Calculated properties

With rVV10, we obtain for tellurium on the iodine site (site 2 of 4) in MoI3 (molybdenum(III) iodide) (Pmmn, #59) (on 1 of 24 sublattice sites) (remark: doubtful: this method may have relaxed the cell to another structure than the given one) a maximum atom-resolved spin moment of 1.836 μB.

With optPBE-vdW, we obtain for CoCrO4 (cobaltous chromate) (C2/c, #15) a maximum atom-resolved spin moment of 2.482 μB.